Computed values

r2SCAN meta-GGA gives the (112̄0) facet of hexagonal CaLaIn in P6₃/mmc a work function of 3.2 eV.
HSE06 hybrid DFT predicts that tetragonal CuNi₂O₄ in I4₁/amd has a theoretical least direct gap of 1.98 eV, a density of 6.00 g/cm³ and an energy above competing phases of 108 meV/atom.
r²SCAN+rVV10 predicts that antiperovskite Tb₃AlC has a volume of 23 Å³/atom.
r²SCAN+rVV10 predicts that orthorhombic SmInS₃ in Pmc2₁ has a shear modulus of 33 GPa and a Young's modulus of 86 GPa.
r2SCAN meta-GGA predicts that triclinic Mg₈Ga₄TiO₁₆ in P1̄ has a bulk modulus of 151 GPa.
r2SCAN meta-GGA gives the (100) facet of orthorhombic Sc₅Ge₄ in Cmce a work function of 4.9 eV.
r2SCAN meta-GGA gives the (101̄) facet of monoclinic PtSnO₄ in P2/m a surface energy of 1.3 J/m2.
r2SCAN meta-GGA predicts that monoclinic ordered Sc₃Te₀.₅Se₁.₅ in P2₁/m (remark: the magnetic order is undecided) has a largest atomic moment of 0.23 μB, a magnetisation of 0.04 T, a size of the spin polarisation at Fermi level of 17 % and a lead of parallel spins over the best other order of 0.0 meV per magnetic atom.